First-principles data

With DFT-HSE06, we obtain for Sr2Au3Ge (space group R-3m) an incompressibility of 65 GPa. With DFT-PBEsol, we obtain for monoclinic disilver carbonate an incompressibility of 66 GPa. With SevenNet-0 (machine-learned potential), we obtain for TaV2C2 (space group R-3m) an incompressibility of 230 GPa. Calculations on cubic TiRuTe (space group #216) with DFT-PBEsol yield an incompressibility of 164 GPa.